willemite-II Si3N4 (I-43d), +2% uniaxial strain along [001], other dimensions held by PBE => strain-induced change in total energy 4.323 meV atom⁻¹, axial stress under uniaxial loading (tensile positive) 7.293 GPa
Pt4GeSi3 (Cmc21), -0.5% biaxial strain in the (001) plane by PET-OMAD-S (machine-learned potential) => strain-induced change in total energy 0.469 meV atom⁻¹, half-trace of the in-plane stress tensor (compression negative) -1.059 GPa
Al1 N4 Sc2 Y1 (C2/m, No. 12), under biaxial strain of -1% in the (100) plane by PET-OMat-S (machine-learned potential) => strain-induced change in total energy 3.058 meV atom⁻¹, half-trace of the in-plane stress tensor (compression negative) -4.241 GPa
MnP-type PtGe (Pnma, No. 62), under biaxial strain of -3.6% in the (001) plane by MACE-MPA-0 (machine-learned potential) => strain-induced change in total energy 28.27 meV atom⁻¹, half-trace of the in-plane stress tensor (compression negative) -7.656 GPa
Co1 Mn1 Nb2 Sb2 (R3m, No. 160), ε_[11$\bar{2}$0] = +3%, uniaxial by SevenNet-0 (machine-learned potential) => strain-induced change in total energy 3.348 meV atom⁻¹, axial stress under uniaxial loading (tensile positive) 1.862 GPa
Sc1 Se2 Tl1 (R$\bar{3}$m, No. 166), ε_[0001] = -2.4%, uniaxial by PBEsol => strain-induced change in total energy 3.322 meV atom⁻¹, axial stress under uniaxial loading (tensile positive) -1.721 GPa
La1 Rh3 (R$\bar{3}$m, No. 166), ε_[11$\bar{2}$0] = +2%, uniaxial by PET-OMat-S (machine-learned potential) => strain-induced change in total energy 2.625 meV atom⁻¹, axial stress under uniaxial loading (tensile positive) 2.397 GPa
alpha-MgSO$_4$, +2.4% uniaxial deformation along [010], cell otherwise fixed by PET-OMat-S (machine-learned potential) => strain-induced change in total energy 2.626 meV atom⁻¹, axial stress under uniaxial loading (tensile positive) 3.021 GPa